Calculated properties

According to PBE0@PBE, the (001) surface of theta-Al2O3 (space group C2/m) (21.9 Å film) has an E_vac − E_CBM of 3.0 eV. In experiments on Al2O3 (amorphous), the electron affinity is 3 eV.
According to DFT (LDA), a 2D sheet of monoclinic MoSTe (space group #8) (1 ML) (remark: doubtful: it includes the strain energy of another functional's geometry) has a ΔEf of -0.6 eV/atom.
According to DFT (PBE), Sr4HfZr3O12 (space group P4/m) has a volume per atom of 14 A^3/atom.
According to DFT (PBEsol), a neutral missing lithium atom (VLi) in α-LiFeO2-type LiInO2 (+1.2% biaxial (001) strain, 32-atom supercell, elemental reference states) has an energy of formation of 4.6 eV.